compound; space group; case; functional; remark; result
shorted thin-film capacitor of wurtzite-structured Al0.67Sc0.33N(0001) with Ti-terminated TiN(111) as top and bottom electrodes; -; 8 cation planes thick, ordered alloy with zigzag chains of the rarer cation, at -2% biaxial strain, rock-salt TiN strained to fit the film, abrupt single-domain model; PBEsol on r²SCAN+rVV10 geometries; "not checked against measurements; the electrode is strained by up to 7.5%"; Ez in the film (+z along the out-of-plane polarization) 6.1 MV/cm
V_O + N near the interface of a-Al2O3 on a-InGa3Zn2O8; -; a-InGa3Zn2O8 side of interface 1, d = 0.3 Å; hybrid DFT (HSE06); "one site in one model; the glass itself may hold the carrier; this method missed its lab check"; Fermi level above the amorphous InGa3Zn2O8 VBM at which charge states 0 and -1 have equal formation energy 2.44 eV
pair of neutral H and Sc atoms in vacuum; -; lowest-lying state found, measured from the free-atom dissociation limit; scalar-relativistic r²SCAN; not checked against measurements; "interaction energy ΔE_int at 0.25 Å 362.8 eV; interaction energy ΔE_int at 0.3 Å 252.7 eV; interaction energy ΔE_int at 0.35 Å 179.4 eV; interaction energy ΔE_int at 0.4 Å 129.3 eV; interaction energy ΔE_int at 0.45 Å 94.40 eV; interaction energy ΔE_int at 0.5 Å 69.88 eV"
MoOCl4 on the (101) face of low-cristobalite SiO2 bearing 4.9 single silanol groups per nm²; -; undissociated, 0.61 molecules/nm²; rev-vdW-DF2//r²SCAN+rVV10; the same calculation in r2SCAN+rVV10 missed its lab check; adsorption energy, negative when adsorption is favourable -0.76 eV
amorphous InGaZnO4 of low density (5.53 g/cm³); -; O atom (neighbours Ga at 1.83 Å (which has 4 O), In at 2.13 Å (5 O), In at 2.13 Å (5 O)), defect-free, quenched sample 4, 1 eV broadening, energy scale calibrated to ZnO's measured peak; r²SCAN with half a core hole; "such values missed their lab check; a learned potential made the glass"; "oxygen K-edge XAS onset (0.25 Mb cross-section threshold) 531.72 eV; centre of gravity of the oxygen K-edge X-ray absorption spectrum over 528–548 eV 538.83 eV; energy of the 1st of 2 peaks in the oxygen K-edge X-ray absorption spectrum 533.3 eV; O K-edge NEXAFS peak energy (2nd peak out of 2) 538.3 eV"
reaction Mo(N(CH3)2)4* → Mo(CH3NCH2)(N(CH3)2)3* + H* on Mo(110) precovered with 3.4 N(CH3)2 per nm²; -; cell cross-section 1.75 nm^2; harmonic transition-state theory on r²SCAN+rVV10//rev-vdW-DF2; "the same calculation in rev-vdW-DF2 missed its lab check on clean surfaces' barriers; the barrier may be too low, as DFT didn't follow the whole path; may be too fast, as any rise to the separated fragments isn't counted"; "lg(k_fwd/s⁻¹) at 200 °C 11.5; lg(k_fwd/s⁻¹) at 300 °C 11.8; lg(k_fwd/s⁻¹) at 400 °C 12.0; log10 of the reactive sticking probability at 300 °C, assuming no blocking by the layer -1.0"
monocation [HfCl3(H2O)5]⁺ in water solution; -; eight-coordinate dodecahedral, singlet spin state; ωB97M-V/SMD//B3LYP-D4 with no outer waters; -; "intrinsic atomic orbital partial charge on hafnium 1.46 e; mean q_IAO per Cl ligand -0.50 e; ⟨q_IAO⟩ of the H₂O ligands 0.21 e; IAO charge on the most positive H 0.446 e"
Ca-Sn co-doped wurtzite GaN with 8.33% Ca and 8.33% Sn on the cation sites; -; 0 GPa, Ga40Ca4Sn4N48 quasirandom supercell, single configuration; r²SCAN+rVV10; -; "mean Z* of Ga normal to the c axis 2.66 e; mean Z*zz of Ga (z ∥ c) 2.77 e; mean Z* of Ca normal to the c axis 2.17 e; mean Z*zz of Ca (z ∥ c) 2.32 e; mean Z* of Sn normal to the c axis 3.27 e; mean Z*zz of Sn (z ∥ c) 3.55 e"
amorphous In-Ga-Zn oxide (In:Ga:Zn = 4:2:3); -; "O atom (neighbours Ga at 1.81 Å (which has 3 O), Zn at 1.98 Å (4 O), In at 2.11 Å (5 O); 3.19 Å from the defect) at an O vacancy (charge +1; the missing O was bonded to 1 In, 1 Ga and 1 Zn; nearest metals Ga at 1.9 Å, Zn at 2.4 Å, In at 2.5 Å, Zn at 2.9 Å and In at 3.5 Å)"; LAK on r²SCAN geometries; "a learned potential made the glass; it may ionize in a larger cell; this form is never the stable one in HSE06"; "Ns↑ − Ns↓ in the atom's PAW sphere 0.007 electrons; p-orbital spin population in the atom's PAW sphere 0.055 electrons"
gas-phase dissociative electron attachment e⁻ + IrMeF → IrF + CH3⁻; -; -; B2GP-PLYP-D3(BJ)//ωB97X-D3(BJ); "not checked against measurements; includes a large, rough spin-orbit shift; a ground state's spin is unsure"; 0 K thermochemical threshold energy 2.91 eV
cyclo-CH2CH2CH2CH2CHCH adsorbed on Cu(111); -; -; r²SCAN+rVV10//rev-vdW-DF2; the same calculation in rev-vdW-DF2 missed its lab check on binding energies; "ΔG of adsorption at 200 °C and a pressure of 10 Pa, harmonic adsorbate model 0.35 eV; ΔG of adsorption at 300 °C and a pressure of 10 Pa, harmonic adsorbate model 0.59 eV; ΔG of adsorption at 400 °C and a pressure of 10 Pa, harmonic adsorbate model 0.82 eV"
gas-phase reaction Ti(NMe2)4 + NH3 → Ti(NH2)(NMe2)3 + HNMe2; -; -; PBE0-D3(BJ); -; "size of the imaginary frequency along the reaction coordinate at the transition state 1207 cm-1; breaking N-H bond length in the transition state 1.289 angstrom; breaking Ti-N bond length in the transition state 2.179 angstrom; forming N-H bond length in the transition state 1.279 angstrom; forming Ti-N bond length in the transition state 2.231 angstrom"
bare tetragonal SrTiO3(001), SrO-ended; -; etch step CH3Cl(g) → CH3 (on 1 O and 1 Sr) + Cl (on 2 Sr) (CH3Cl breaking its C-Cl bond), 1.21 nm² cell; rev-vdW-DF2//r²SCAN+rVV10; not checked against measurements; "activation barrier relative to the adsorbed state 1.03 eV; TS energy relative to separated reactants 0.63 eV; activation barrier in the reverse direction 2.35 eV"
GaAs(100)-(2×2), ending in As dimers with one H each; -; band of the As-H stretch of AsH bonded to As and two Ga (4 modes per cell), supercell cross-section 1.3 nm²; rev-vdW-DF2; -; mean length of the bonds involved in the stretch 1.530 angstrom
BiI3 in the solid state; -; layered R-3 phase, primitive cell with Z = 2; r²SCAN-D4//rev-vdW-DF2; "the same calculation in rev-vdW-DF2 missed its lab check on differences between like compounds; melting and decomposition are ignored"; "common logarithm of the equilibrium vapor pressure in Pa at 25 °C -8.1; common logarithm of the equilibrium vapor pressure in Pa at 300 °C 2.8; common logarithm of the equilibrium vapor pressure in Pa at 350 °C 3.7; common logarithm of the equilibrium vapor pressure in Pa at 400 °C 4.5; temperature for a sublimation pressure of 1 Torr 542 K"
cubic InP; F-43m, No. 216; interstitial Al atom (Al_{i}), N_defect = 1e20 cm^-3, charge state +3, free-carrier scattering omitted; r²SCAN + T-matrix and Boltzmann transport; "this method missed its lab check on dopants that give free carriers; the defect's scattering is probably a little low"; "mean defect scattering rate of 0.5 THz phonons 0.014 ns⁻¹; mean defect scattering rate of 1 THz phonons 0.88 ns⁻¹; mean defect scattering rate of 1.5 THz phonons 35 ns⁻¹; mean defect scattering rate of 2 THz phonons 83 ns⁻¹; mean defect scattering rate of 3 THz phonons 60 ns⁻¹"